Calculated properties

PtCoO2(01−12) with a Mo(110) overlayer
functional: r²SCAN+rVV10
metal–substrate distance: 1.73 angstrom

amorphous Sc0.7B0.3O1.5 on 4H-SiC
functional: r²SCAN
remark: a learned potential made the glass
insulator mass density ρ: 2.957 g cm⁻³
optical permittivity of the dielectric: 3.350

SnO2(101) with a Sb(0001) overlayer
functional: r²SCAN+rVV10
remark: this method failed a lab check: a work of adhesion's change between two substrates
work of separation (WoS): 0.64 J/m^2
work of adhesion (lesser of the work of separation and twice the metal surface energy): 0.60 J/m^2
Young contact angle θ_Y: 0 degrees

amorphous Mg1O0.73N0.18 on InAlAs2
functional: r²SCAN
remark: a learned potential made the glass; this method failed its lab check
insulator mass density ρ: 2.819 g cm⁻³
optical permittivity of the dielectric: 3.378

C_Ge substitutional defect at the interface between Al(001) and Ge(001), at a coverage of 1.55 × 10¹⁴ atoms cm⁻²
functional: HSE
remark: another sort of site lies lower; an idealized interface; the same calculation in r2SCAN failed its lab check
segregation energy from bulk Ge: -1.03 eV
change in electron barrier height upon doping: 0.17 eV

hexagonal YB2(11-20) on monoclinic Cu2SiSe3(010)
functional: r²SCAN+rVV10
shortest nearest-neighbor distance across the interface: 1.89 angstrom
interface dipole: -1.46 eV

a-Zr0.8Ba0.2O1.1N0.47–GaN interface
functional: r²SCAN with hybrid band edges
remark: a learned potential made the glass; this method failed a lab check: barrier for electrons
conduction band offset (CBO, Zr0.8Ba0.2O1.1N0.47 minus GaN): 1.096 eV

4H-SiC(000-1) with an Ir2P overlayer
functional: r²SCAN with HSE06 band edges
remark: this method failed its lab check
electron injection barrier: 1.06 eV
hole injection barrier: 2.08 eV